Calculated properties

compound	system	method	remark	result
clean (111) surface of copper	reaction C3H7O* + H2 → iPrOH + H* at a full inhibitor layer of isopropanol (bound by iPrOH → C3H7O* + ½ H2; 3.4 per nm²), 1.48 nm² cell, gas at 10 Pa	transition-state theory on r²SCAN+rVV10	this method missed its lab check on layers' densities and losses	log10 of the net rate per site in s⁻¹, ignoring competing reactions (150 °C) -2.9; log10 of the net rate per site in s⁻¹, ignoring competing reactions (250 °C) -1.8; log10 of the net rate per site in s⁻¹, ignoring competing reactions (350 °C) -1.1; log10 of the net rate per site in s⁻¹, ignoring competing reactions (450 °C) -0.5
dried non-crystalline SiO2 featuring exposed, strained Si sites and free OH groups at an areal density of 1.4 nm⁻²	reaction O-H* + Ru(tmm)(CO)3 → O-Ru(CO)3(tmm·H)* (Ru(tmm)(CO)3 = tricarbonyl(trimethylenemethane)ruthenium) at a full inhibitor layer of butanethiol (bound by BuSH → C4H9S* + H*; 0.7 per nm²), 1.45 nm² cell, gas at 10 Pa	transition-state theory on r²SCAN+rVV10	not checked against measurements; from a constrained structure, not a true saddle; one patch of a glass that a learned potential made; the product can fall back, so it assumes a further step that takes 1 s; the slab has a lower form; the true top may be higher; with estimated vibrations	log10 of the net rate per site in s⁻¹, ignoring competing reactions (150 °C) -6.8; log10 of the net rate per site in s⁻¹, ignoring competing reactions (250 °C) -6.2; log10 of the net rate per site in s⁻¹, ignoring competing reactions (350 °C) -7.3
clean (110) surface of tungsten	reaction [C6H6N]* + MoF6 → F* + [C6H6N]MoF5* at a full inhibitor layer of aniline (bound by aniline → C6H6N* + ½ H2; 2.7 per nm²), 1.48 nm² cell, gas at 10 Pa	transition-state theory on r²SCAN+rVV10	not checked against measurements; an unconfirmed saddle; the product can fall back, so it assumes a further step that takes 1 s; with estimated vibrations	log10 of the net rate per site in s⁻¹, ignoring competing reactions (250 °C) -4.1; log10 of the net rate per site in s⁻¹, ignoring competing reactions (400 °C) -3.2; log10 of the net rate per site in s⁻¹, ignoring competing reactions (550 °C) -2.6
Mo(110) with a (2×1) overlayer of 0.5 ML O in threefold hollow sites	reaction MoO2Cl2 → MoO2Cl* + Cl* at a full inhibitor layer of (dimethylamino)trimethylsilane (bound by SiMe3(NMe2) → SiC3H9* + C2H6N*; 1.1 per nm²), less one molecule per cell,, 1.82 nm² cell, gas at 10 Pa	transition-state theory on rev-vdW-DF2//r²SCAN+rVV10	not checked against measurements; an unconfirmed saddle; the product can fall back, so it assumes a further step that takes 1 s; with estimated vibrations	log10 of the net rate per site in s⁻¹, ignoring competing reactions (250 °C) -1.3; log10 of the net rate per site in s⁻¹, ignoring competing reactions (400 °C) -1.2; log10 of the net rate per site in s⁻¹, ignoring competing reactions (550 °C) -1.7
amorphous HfO2 with a surface F density of 6.7 nm⁻²	reaction [C4H9S]* + Ru(tmm)(CO)3 → [C4H9S]Ru(tmm)(CO)2* + CO (Ru(tmm)(CO)3 = tricarbonyl(trimethylenemethane)ruthenium) at a full inhibitor layer of butanethiol (bound by BuSH + F* → C4H9S* + HF; 4.2 per nm²), less one molecule per cell,, 1.19 nm² cell, gas at 10 Pa	transition-state theory on rev-vdW-DF2//r²SCAN+rVV10	not checked against measurements; an unconfirmed saddle; one patch of a glass that a learned potential made; the separated products may be too high; the slab has a lower form; with estimated vibrations	log10 of the net rate per site in s⁻¹, ignoring competing reactions (150 °C) -17.5; log10 of the net rate per site in s⁻¹, ignoring competing reactions (250 °C) -14.3; log10 of the net rate per site in s⁻¹, ignoring competing reactions (350 °C) -12.2
amorphous Al2O3 with 7.2 OH per 100 Å² of surface	reaction WOCl4 → WOCl3* + Cl* at a full inhibitor layer of aniline (bound by aniline + OH* → C6H6N* + H2O; 4.5 per nm²), 1.11 nm² cell, gas at 10 Pa	transition-state theory on r²SCAN+rVV10	not checked against measurements; from a constrained structure, not a true saddle; one patch of a glass that a learned potential made; the final products' energy is unknown; the slab has a lower form; with estimated vibrations	log10 of the net rate per site in s⁻¹, ignoring competing reactions (250 °C) -38.9; log10 of the net rate per site in s⁻¹, ignoring competing reactions (400 °C) -30.7; log10 of the net rate per site in s⁻¹, ignoring competing reactions (550 °C) -25.4
disordered RuO2 layer on Ru(0001), with 3.8 OH per nm² (a model of ruthenium's native oxide), carrying the product of O-H* + MoF6 → O-MoF5* + HF	reaction MoF5* + H2 → MoHF4* + HF, 1.57 nm² cell, gas at 10 Pa	transition-state theory on optB88-vdW//r²SCAN+rVV10	not checked against measurements; its electronic state is in doubt; one patch of a glass that a learned potential made; the precursor's own reaction is doubtful; the product isn't quite the equation's	log10 of the net rate per site in s⁻¹, ignoring competing reactions (150 °C) -12.3; log10 of the net rate per site in s⁻¹, ignoring competing reactions (250 °C) -9.4; log10 of the net rate per site in s⁻¹, ignoring competing reactions (350 °C) -7.5; log10 of the net rate per site in s⁻¹, ignoring competing reactions (450 °C) -6.1
clean TiN(100) surface	reaction MoCl5 → MoCl4* + Cl* at a full inhibitor layer of 1,3-diisopropylimidazol-2-ylidene (bound by IiPr → C9H15N2* + ½ H2; 1.7 per nm²), less one molecule per cell,, 1.78 nm² cell, gas at 10 Pa	transition-state theory on r²SCAN+rVV10	not checked against measurements; its electronic state is in doubt; the product can fall back, so it assumes a further step that takes 1 s; with estimated vibrations	log10 of the net rate per site in s⁻¹, ignoring competing reactions (250 °C) 0.8; log10 of the net rate per site in s⁻¹, ignoring competing reactions (400 °C) 0.7; log10 of the net rate per site in s⁻¹, ignoring competing reactions (550 °C) 0.7
bare Ru(0001)	reaction [C8H18O3P]H* + Ru(EtCp)2 → [C8H18O3P]Ru(EtCp)* + EtCpH (Ru(EtCp)2 = bis(ethylcyclopentadienyl)ruthenium) at a full inhibitor layer of octylphosphonic acid (bound by OctPO3H2 → PC8H18O3* + ½ H2; 5.7 per nm²), 1.57 nm² cell, gas at 10 Pa	transition-state theory on r²SCAN+rVV10	not checked against measurements; a lower path may exist; an inhibitor lifts off the surface, over an unknown barrier; from a constrained structure, not a true saddle; the final products' energy is unknown; with estimated vibrations	log10 of the net rate per site in s⁻¹, ignoring competing reactions (150 °C) -129.8; log10 of the net rate per site in s⁻¹, ignoring competing reactions (250 °C) -105.3; log10 of the net rate per site in s⁻¹, ignoring competing reactions (350 °C) -88.6
β-Si3N4(0001) surface with 6.0 Cl atoms and 6.0 NH groups per nm²	reaction N-H* + HfCl4 → N-HfCl3* + HCl, 1.50 nm² cell, gas at 10 Pa	transition-state theory on rev-vdW-DF2//r²SCAN+rVV10	this method missed its lab check on sticking probabilities; a lower path may exist; with estimated vibrations	log10 of the net rate per site in s⁻¹, ignoring competing reactions (150 °C) -40.0; log10 of the net rate per site in s⁻¹, ignoring competing reactions (250 °C) -32.5; log10 of the net rate per site in s⁻¹, ignoring competing reactions (350 °C) -27.3; log10 of the net rate per site in s⁻¹, ignoring competing reactions (450 °C) -23.6
clean p(2×2)-reconstructed Si0.5Ge0.5(100) surface with asymmetric dimers	reaction Si3H8 → SiH(SiH3)2* + H*, 1.22 nm² cell, gas at 10 Pa	transition-state theory on r²SCAN+rVV10	this method missed its lab check on sticking probabilities; a lower path may exist; one random arrangement of the alloy	log10 of the net rate per site in s⁻¹, ignoring competing reactions (150 °C) 4.4; log10 of the net rate per site in s⁻¹, ignoring competing reactions (250 °C) 3.9; log10 of the net rate per site in s⁻¹, ignoring competing reactions (350 °C) 3.2; log10 of the net rate per site in s⁻¹, ignoring competing reactions (450 °C) 2.5
Co native oxide surface model: wurtzite CoO(0001), 5.7 OH/nm², all bridging	reaction O-[C6H11]* + HfCl4 → O-HfCl3* + [C6H11]Cl* at a full inhibitor layer of 3-hexyne (bound by hexyne + H* → C6H11*; 2.8 per nm²), less one molecule per cell,, 1.40 nm² cell, gas at 10 Pa	transition-state theory on rev-vdW-DF2//r²SCAN+rVV10	not checked against measurements; an unconfirmed saddle; other bonds change too; the product can fall back, so it assumes a further step that takes 1 s; this method nearly closes the oxide's gap; with estimated vibrations	log10 of the net rate per site in s⁻¹, ignoring competing reactions (150 °C) -19.3; log10 of the net rate per site in s⁻¹, ignoring competing reactions (250 °C) -13.5; log10 of the net rate per site in s⁻¹, ignoring competing reactions (350 °C) -10.9